Calculations on the (20$\bar{1}$) facet of Th$_{5}$Pd$_{2}$ (#15) with r2SCAN yield a specific surface energy of 1.13 J/m².
Calculations on CuBe$_{2}$GaTe$_{4}$ (#121) with AMSET without the carriers' screening of phonons (r2SCAN's bands fitted to HSE06's, with spin-orbit coupling) yield a hole mobility at 600 K (AMSET) of 90 cm²/(V s), an AMSET-calculated p-type power factor maximized over carrier concentration at 600 K of 20.8 μW/(cm K²), a p-type Seebeck coefficient S (10¹⁹ cm⁻³, 600 K, AMSET) of 325 μV K⁻¹, a p-type zT_max at 600 K for an assumed κ$_{lat}$ of 0.68, a hole mobility μ$_{h}$ at 600 K along the second-highest-mobility axis (AMSET) of 95 cm²/(V s) and an inverse hole lifetime due to polar phonons in the impurity-free crystal at 600 K of 39.2 per ps.
With Boltzmann equation in r2SCAN+U, we obtain for MgMn(CO$_{3}$)$_{2}$ (#148) an off-diagonal share of the phonon thermal conductivity at room temperature in an r2SCAN+U BTE calculation of 3.72 % and a mean fractional phonon linewidth ⟨Γ/ω⟩ at room temperature from r²SCAN+U of 1.4 %.
Calculations on Sc$_{3}$MgNi$_{4}$ (#166) with r2SCAN yield a bulk modulus B$_{0}$ of 111 GPa.
Calculations on the (100) surface of Rb2OsO5 (I4mm) with r2SCAN (remark: perhaps lowered by a distortion) yield a specific surface energy of 0.19 J/m².
Calculations on Li3ScBr6 (C2) with r2SCAN, from the elastic constants yield a v$_{L}$ (polycrystal) of 2.94 km/s, a S-wave velocity V$_{S}$ of the polycrystalline aggregate of 1.72 km/s and a Debye temperature (T$_{D}$) derived from the elastic tensor of 190 K.
Calculations on Na$_{8}$Ag$_{3}$ (#166) with r2SCAN+rVV10 yield a volumetric mass density of 3.02 g/cm^3, an energy above the convex hull of competing phases of 94 meV/atom, a cohesion energy of 1.61 eV per atom and a N(E$_{F}$) of 0.34 per eV per atom.
With PBEsol, we obtain for NiBe2 (Fddd) a room-temperature resistivity of 10.6 μΩ cm.
With r2SCAN, with independent particles, we obtain for Ca$_{2}$Cu$_{2}$Ga (#71) a k$_{film}$(193 nm) of 1.37 and a film RI at 193 nm of 0.99.
With r2SCAN, we obtain for TiFeAs (#189) a volumetric mass density of 7.12 g/cm^3, an energy above the convex hull of competing phases of 25 meV/atom, a cohesion energy of 4.75 eV per atom and a N(E$_{F}$) of 0.48 per eV per atom.
With r2SCAN, we obtain for Pd$_{2}$AgGa (#123) a volumetric mass density of 10.66 g/cm^3, an energy above the convex hull of competing phases of 30 meV/atom, a cohesion energy of 3.93 eV per atom and a N(E$_{F}$) of 0.28 per eV per atom.
With r2SCAN, we obtain for Li$_{2}$TiN$_{2}$ (#164) a shear modulus μ of 127 GPa and a Young's modulus of 291 GPa.
With r2SCAN, we obtain for the (11-1) surface of Ca3ZnO4 (Cm) a specific surface energy of 0.74 J/m².
With r2SCAN, from the optical spectrum, we obtain for Sc3Co2Ge3 (Cmcm) an intraband plasma frequency of 1.89 eV.
With PBEsol, we obtain for Ru3Si7 (Im-3m) a shear modulus μ of 20 GPa and a Young's modulus of 57 GPa.
Calculations on SrLa$_{3}$Te$_{4}$ (#166) with r2SCAN+rVV10 yield a bulk modulus B$_{0}$ of 53 GPa.
With r2SCANh, we obtain for MnIn$_{2}$F$_{6}$ (#74) a calculated direct gap E$_{g}$^dir of 2.99 eV, a volumetric mass density of 3.96 g/cm^3 and an energy above the convex hull of competing phases of 40 meV/atom.
Calculations on AgBSe2 (I-42d) with r2SCANh yield a static k value of 9.7.
With r2SCAN, we obtain for orthorhombic lanthanum rhodate a bulk modulus B$_{0}$ of 191 GPa.
Calculations on Ti$_{3}$GeO$_{8}$ (#10) with r2SCAN yield an E$_{form}$ of -2.93 eV per atom.
Calculations on Ba$_{2}$PtGe$_{3}$ (#69) with the Boltzmann equation for a metal (on r2SCAN's electron-phonon coupling, with PBEsol's spin-orbit correction) yield an electron MFP at room temperature (r²SCAN, incl. SOC correction if any) of 3.2 nm, an electron-phonon resistivity ρ$_{e}$-ph at room temperature of 132.53 μΩ cm, a r2SCAN resistivity of a square wire of width 8 nm at room temperature, including any spin-orbit correction of 134.2 μΩ cm, a τ$_{Drude}$ (300 K, r2SCAN, SOC-corrected where applicable) of 7.9 fs, a resistivity anisotropy ρ$_{max}$/ρ$_{min}$ (r2SCAN, with any spin-orbit correction) of 4.24 and a ρ$_{ph}$(300 K) along the best-conducting direction (r2SCAN, SOC-corrected where applicable) of 93.83 μΩ cm.
With r2SCAN, we obtain for Er$_{2}$CuCd (#225) a volumetric mass density of 9.42 g/cm^3, an energy above the convex hull of competing phases of 64 meV/atom and a N(E$_{F}$) of 0.71 per eV per atom.
With r2SCAN+rVV10, we obtain for the (1 1 2) kesterite Ag2ZnGeS4 surface a specific surface energy of 0.69 J/m².
Calculations on ScTiB$_{4}$ (#191) with r2SCAN+rVV10 yield an E$_{form}$ of -1.02 eV per atom.